## clean (110) facet of GaSb, etch step HF(g) → F (on 1 Ga) + H (on 1 Sb) (HF splitting its H-F bond, starting over Ga and Sb), simulation cell of 1.58 nm²
r2SCAN+rVV10 results
remark: its k-points omit Γ, so the gap may be too wide
pre-reaction highest occupied energy level of the slab with respect to vacuum: -5.12 eV
E_LUMO − E_vac of the slab before reaction: -3.78 eV

## α-cristobalite SiO2(101) with a single-silanol density of 4.9 nm⁻², reaction Zn-O-H* + AlMe3 → Zn-O-AlMe2* + CH4 (next cycle's ligand exchange; following O-H* + ZnMe2 → O-ZnMe* + CH4 and then O-ZnMe* + H2O → O-Zn(OH)* + CH4; the grafted Zn is bonded to one O and one OH of the surface), in-plane supercell area of 1.63 nm²
r2SCAN+rVV10 results
highest occupied level of the slab relative to the vacuum level after the reaction and removal of any gaseous product: -6.46 eV
lowest unoccupied energy level of the product slab with respect to vacuum, without any gaseous by-product: -1.90 eV
difference in surface-normal dipole per cell, reacted surface without any gaseous product minus the step's starting surface (positive towards the vacuum): -0.02 e Å

## monoclinic HfO2(-111) hydroxylated to 2.3 terminal OH/nm² and 2.3 bridging OH/nm², reaction O-Mg(C5H5)* + H2O → O-Mg(OH)* + CpH (co-reactant's ligand exchange; following O-H* + MgCp2 → O-Mg(C5H5)* + CpH; the grafted Mg is bonded to two O and one OH of the surface), in-plane supercell area of 1.31 nm²
r2SCAN+rVV10 results
vacuum-aligned highest occupied eigenvalue of the initial slab: -5.82 eV
vacuum-referenced LUMO level of the slab prior to the reaction: -2.11 eV
highest occupied level of the slab relative to the vacuum level after the reaction and removal of any gaseous product: -6.58 eV
lowest unoccupied energy level of the product slab with respect to vacuum, without any gaseous by-product: -1.83 eV

## β-Si3N4(0001) with surface group densities of 6.0 nm⁻² for NH2 and 6.0 nm⁻² for NH, etch step (*N)2SiF2 + HF(g) + iPrOH(g) → (*N)SiF3 + *NH + CH3(CH(CH3)(OH))(g) (HF breaking the Si-N back bond, with iPrOH as the proton's relay; once the site has reacted with 1 HF; the site also has a dative bond to *NH2), simulation cell of 1.50 nm²
r2SCAN+rVV10 results
remark: the product has a lower form
highest occupied energy level of the slab relative to vacuum after the reaction step and removal of any gaseous product: -4.53 eV
vacuum-aligned lowest unoccupied level of the product slab, free of gaseous products: -0.58 eV

## H/Si0.5Ge0.5(100)-(2×1) at a coverage of one H on each dimer atom, etch step (*Si)2GeH2 → the surface without it + GeH2(g) (GeH2 leaving; once the site has reacted with 1 H2), at the Ge that starts bonded to H at 1.53, H at 1.54, Si at 2.39 and Si at 2.40 Å, whose 2.40 Å bond breaks, whose 2.39 Å bond breaks, 1.22 nm² cell
r2SCAN+rVV10 results
remark: its k-points omit Γ, so the gap may be too wide; one random arrangement of the alloy
pre-reaction highest occupied energy level of the slab with respect to vacuum: -5.06 eV
E_LUMO − E_vac of the slab before reaction: -3.34 eV
highest occupied energy level of the slab relative to vacuum after the reaction step and removal of any gaseous product: -5.16 eV
vacuum-aligned lowest unoccupied level of the product slab, free of gaseous products: -4.44 eV

## hydroxylated wurtzite ZnO(0001) bearing 5.6 bridging OH groups per nm², reaction O-H* + SnCl4 → O-SnCl3* + HCl (first ligand exchange), in-plane supercell area of 1.08 nm²
r2SCAN+rVV10 results
remark: other bonds change too; the polar slab has an unscreened field
highest occupied level of the slab relative to the vacuum level after the reaction and removal of any gaseous product: -6.17 eV
lowest unoccupied energy level of the product slab with respect to vacuum, without any gaseous by-product: -4.57 eV
difference in surface-normal dipole per cell, reacted surface without any gaseous product minus the step's starting surface (positive towards the vacuum): -1.16 e Å

## H/Si(111), reaction GeH3SiH3(g) + H* → GeH3* + SiH4(g) (exchange with a surface group; the molecule's Ge atom gives one of its own H atoms to the leaving group, and takes the surface's) at a surface Si atom, in-plane supercell area of 1.15 nm²
r2SCAN+rVV10 results
remark: its k-points omit Γ, so the gap may be too wide
vacuum-aligned highest occupied eigenvalue of the initial slab: -5.00 eV
vacuum-referenced LUMO level of the slab prior to the reaction: -3.74 eV
highest occupied level of the slab relative to the vacuum level after the reaction and removal of any gaseous product: -5.01 eV
lowest unoccupied energy level of the product slab with respect to vacuum, without any gaseous by-product: -3.75 eV

## amorphous Si2N2O terminated with 1.7 NH2, 3.4 OH and 3.4 NH groups per nm², etch step (*NH)2(*O)Si(OH) + HF(g) + H2O(g) → (*NH)2(*O)SiF + H2O(g) + H2O(g) (HF replacing OH, with H2O as the proton's relay), at the Si atom initially bonded to two O (1.62, 1.66 Å) and two N (1.70, 1.73 Å), 1.62 Å bond cleaved, 1.18 nm² surface cell
r2SCAN+rVV10 results
remark: one patch of a glass that a learned potential made; one site of one small amorphous model; the surface is metastable, as it has a lower form
pre-reaction highest occupied energy level of the slab with respect to vacuum: -5.58 eV
E_LUMO − E_vac of the slab before reaction: -1.15 eV

## 4H-SiC(11-20):H surface, neutral As atom on Si's site, in-plane supercell area of 1.07 nm²
r2SCAN+rVV10 results
remark: its k-points omit Γ, so the gap may be too wide
highest occupied level of the slab (with As in the third atomic layer, relative to vacuum): -2.14 eV
lowest unoccupied level of the slab (with As in the third atomic layer, relative to vacuum): -2.04 eV
highest occupied level of the slab (with As in the fourth atomic layer, relative to vacuum): -2.19 eV
lowest unoccupied level of the slab (with As in the fourth atomic layer, relative to vacuum): -2.09 eV

## fluorinated beta-phase Ga2O3(010) carrying 2.9 on-top F and 8.7 bridging F per nm², etch step *GaF2 + *O + HF(g) + H2O(g) → *GaF2-F + *O-H + H2O(g) (HF splitting its H-F bond over GaF2 and O, with H2O as the proton's relay), at a site with one Ga that starts bonded to F at 1.75, F at 1.99, O at 1.87, O at 1.87 and O at 2.05 Å, 1.37 nm² cell
r2SCAN+rVV10 results
remark: the surface is metastable, as it has a lower form
highest occupied energy level of the slab relative to vacuum after the reaction step and removal of any gaseous product: -8.98 eV
vacuum-aligned lowest unoccupied level of the product slab, free of gaseous products: -5.75 eV
post-reaction outward dipole of the simulation cell minus that of the pre-reaction surface (any gas-phase product excluded): -0.05 e Å

## (2×1) Ge(100) with one hydrogen atom chemisorbed on each atom of the surface dimers, etch step (*Ge)2(*GeH)Ge• + HF(g) → (*Ge)2(*GeH)GeF + H(g) (the dangling bond taking F from HF), simulation cell of 1.28 nm²
r2SCAN+rVV10 results
remark: its k-points omit Γ, so the gap may be too wide
pre-reaction highest occupied energy level of the slab with respect to vacuum: -4.94 eV
E_LUMO − E_vac of the slab before reaction: -4.19 eV
highest occupied energy level of the slab relative to vacuum after the reaction step and removal of any gaseous product: -5.22 eV
vacuum-aligned lowest unoccupied level of the product slab, free of gaseous products: -3.83 eV

## clean (110) facet of InAs, etch step CHF3(g) → CHF2 (on 1 As) + F (on 1 In) (CHF3 breaking its C-F bond), simulation cell of 1.57 nm²
r2SCAN+rVV10 results
remark: its k-points omit Γ, so the gap may be too wide
pre-reaction highest occupied energy level of the slab with respect to vacuum: -5.40 eV
E_LUMO − E_vac of the slab before reaction: -3.72 eV